With PET-MAD-S 1.6 (machine-learned potential), we obtain for Sc₃CoGa₃Ge₂ (space group P-62m) (-1.5% [1-100] uniaxial strain) a mean atomic volume of 16.5 Å³ per atom.
With PBEsol, we obtain for Ba₂Pt₃CuSn₄ (space group P-4m2) an electronic density of states near the Fermi level (within about 0.2 eV) of 0.505 states/eV per atom.